Computed values

WIr2Ga (P4/mmm), (110) surface, 6.0 Å film by DFT-r2SCAN → work function 4.89 eV
Mo2 S1 Se1 Te2, point defect Va_Se× in a sheet, 36-atom cell by N12-SX (remark: doubtful) → electron affinity 3.93 eV
Pt1 Se1 Te1 (P3m1, No. 156), point defect Pt_i×, 45-atom cell, from the pure elements by optB88-vdW (remark: doubtful: it includes the strain energy of another functional's geometry) → defect formation energy 1.73 eV
(001) B3 Nb1 Sc1 surface (Cmcm, No. 63), 7.8 Å film by DFT-r2SCAN → density of states within about 0.2 eV of the Fermi level 0.434 states/eV per atom